Simulation summary

At the r²SCAN level, Mn₄Pt₂CuAg intermetallic (C222) (remark: not the ground state) shows a νH of 0.347, a longitudinal sound speed in the polycrystalline material of 4.210 km s⁻¹, a transverse acoustic velocity vT in polycrystalline form of 2.039 km s⁻¹ and an elastic Debye temperature θD of 276.8 K.
At the SevenNet-0 (machine-learned potential) level, Sr₂CaRuO₆ (strontium calcium ruthenium oxide) (Fm3̄m) (remark: not the ground state) shows a νH of 0.424, a longitudinal sound speed in the polycrystalline material of 5.372 km s⁻¹, a transverse acoustic velocity vT in polycrystalline form of 1.956 km s⁻¹ and an elastic Debye temperature θD of 273.1 K.
At the PBEsol level, PbAlO₃ (lead aluminum oxide) (Pm3̄m) shows a νH of 0.319, a longitudinal sound speed in the polycrystalline material of 5.261 km s⁻¹, a transverse acoustic velocity vT in polycrystalline form of 2.713 km s⁻¹ and an elastic Debye temperature θD of 410.0 K.
At the r²SCAN level, Mo₃Rh intermetallic (Pm3̄n) shows a νH of 0.333, a longitudinal sound speed in the polycrystalline material of 6.285 km s⁻¹, a transverse acoustic velocity vT in polycrystalline form of 3.143 km s⁻¹ and an elastic Debye temperature θD of 423.3 K.